an In vacancy with added 3 H near the interface of amorphous Al2O3 on amorphous In3GaZn2O8, 2.3 Å into the amorphous In3GaZn2O8 from interface 1 by HSE06 (remark: one site in one model; includes a wider rearrangement of the stack; not checked against measurements) -> binding energy (positive if bound) relative to 3 free H atoms (charge +2 before and after) 13.46 eV, binding energy (positive if bound) relative to 3 free H atoms (Fermi level at the VBM of amorphous In3GaZn2O8) 14.85 eV, binding energy (positive if bound) relative to 3 free H atoms (Fermi level at the CBM of amorphous In3GaZn2O8) 12.16 eV